Simulation summary

formula; system; theory; remark; result
supported Zn_2 cluster on bare c-TaN(100) with a distorted substrate; energetically best arrangement flat on the substrate; DFT (PBEsol); a soft, vacancy-free slab, unlike the real crystal; "smallest Zn-Zn separation within the cluster 2.48 Å; shortest adsorbate–N(surface) distance 2.63 Å; net Bader charge of the cluster -0.16 e; Σm_Hirshfeld over the cluster atoms (spin only) 0.0 μ_B; metal–support adhesion energy of the whole cluster, with the free cluster held in its adsorbed shape (positive if bound) 1.85 eV"
4-atom Zn cluster on α-SiO2(101) (cristobalite) with a surface F density of 4.9 nm⁻²; lowest-energy 3D or upright configuration; r2SCAN+rVV10; -; "smallest Zn-Zn separation within the cluster 2.59 Å; shortest adsorbate–F(surface) distance 3.38 Å; net Bader charge of the cluster 0.09 e; Σm_Hirshfeld over the cluster atoms (spin only) 0.0 μ_B; metal–support adhesion energy of the whole cluster, with the free cluster held in its adsorbed shape (positive if bound) 0.30 eV"